First-principles data

harmonic transition-state theory on optB88-vdW//rev-vdW-DF2 gives the reaction (CH3)2NNH2* → N(CH3)2* + NH2* on Ru(0001) precovered with 9.8 CO per nm² (1.02 nm² cell) (remark: the same calculation in rev-vdW-DF2 missed its lab check on clean surfaces' barriers; the layer rearranges into a higher form than its reference, and a lower one may exist; may be too fast, as any rise to the separated fragments isn't counted) a 200 °C forward rate constant, log10(k/s⁻¹) of 3.9, a 300 °C forward rate constant, log10(k/s⁻¹) of 5.6 and a 400 °C forward rate constant, log10(k/s⁻¹) of 6.8. harmonic transition-state theory on optB88-vdW//rev-vdW-DF2 predicts that the reaction (CH3)2NNH2* → CH3N(CH2)NH2* + H* on Ir(111) precovered with 1.9 (EtCp) per nm² (1.61 nm² cell) (remark: the same calculation in rev-vdW-DF2 missed its lab check on clean surfaces' barriers; may be too fast, as any rise to the separated fragments isn't counted) has a 200 °C forward rate constant, log10(k/s⁻¹) of 5.0, a 300 °C forward rate constant, log10(k/s⁻¹) of 6.4 and a 400 °C forward rate constant, log10(k/s⁻¹) of 7.3. harmonic transition-state theory on optB88-vdW//rev-vdW-DF2 predicts that O2* splitting into 2 O* on Rh(111) precovered with 1.3 hfac per nm² (1.57 nm² cell, hfac: hexafluoroacetylacetonate) (remark: the same calculation in rev-vdW-DF2 missed its lab check on clean surfaces' barriers) has a 200 °C forward rate constant, log10(k/s⁻¹) of 11.6, a 300 °C forward rate constant, log10(k/s⁻¹) of 11.9, a 400 °C forward rate constant, log10(k/s⁻¹) of 12.0 and a base-10 logarithm of the per-site reverse rate constant in s⁻¹ at 300 °C and unit coverages of -10.6. harmonic transition-state theory on r2SCAN+rVV10//rev-vdW-DF2 predicts that the I-transfer step from adsorbed MoO2I2 to the Mo(111) surface, MoO2I2* → MoO2I* + I* (remark: the same calculation in rev-vdW-DF2 missed its lab check on barriers; a bond is so stretched that an adsorbate may be little more than its pieces; it probably has a faster way to split) has a 200 °C forward rate constant, log10(k/s⁻¹) of 6.1, a 300 °C forward rate constant, log10(k/s⁻¹) of 7.1 and a 400 °C forward rate constant, log10(k/s⁻¹) of 7.9. harmonic transition-state theory on r2SCAN+rVV10//rev-vdW-DF2 gives the reaction Ni(tmeda)Cl2* → Ni(CH3N(CH2)CH2CH2N(CH3)CH3)Cl2* + H* on Al/Ni-terminated NiAl(110) precovered with 7.3 CH3 per nm² (1.64 nm² cell, tmeda: tetramethylethylenediamine) (remark: the same calculation in rev-vdW-DF2 missed its lab check on clean surfaces' barriers; may be too fast, as any rise to the separated fragments isn't counted; may be bound too weakly, as this method favours another spin; further bonds break past the saddle) a 200 °C forward rate constant, log10(k/s⁻¹) of -0.7, a 300 °C forward rate constant, log10(k/s⁻¹) of 1.7 and a 400 °C forward rate constant, log10(k/s⁻¹) of 3.5. harmonic transition-state theory on rev-vdW-DF2 gives the reaction Mo(cyclo[CCHCHCHCH])(Cp)* → Mo(Cp)* + cyclo[CCHCHCHCH]* on Mo/Si-terminated tetragonal MoSi2(110) (remark: this method missed its lab check on barriers; an adsorbate's ring lies on the surface, and has nearly left its metal; the saddle has no imaginary mode on a rigid slab) a 200 °C forward rate constant, log10(k/s⁻¹) of 5.1, a 300 °C forward rate constant, log10(k/s⁻¹) of 6.4 and a 400 °C forward rate constant, log10(k/s⁻¹) of 7.4.